1. cubic NaMoTl2F6 (space group Fm-3m, no. 225), +2% biaxial (111) strain at constant perpendicular cell length: PBEsol+DMFT maximum long-time d-shell magnetic moment in the paramagnetic phase 2.864 μ_B, instantaneous d-shell moment (maximum over sites) 2.959 μ_B
2. rhombohedral MgRh5 (space group R32, no. 155), +2.4% equibiaxial strain in (0001): HSE12s density of states N(E) averaged over approximately E_F ± 0.2 eV 0.966 states/eV per atom, strain energy E_s 18.38 meV per atom, half-trace of the in-plane stress tensor (compression negative) 8.621 GPa